Ta3SbO10 (space group Pmm2) (+2.4% uniaxial strain along [001]) was studied in HSE06@PBE, where its calculated direct gap Eg,dir equals 3.318 eV.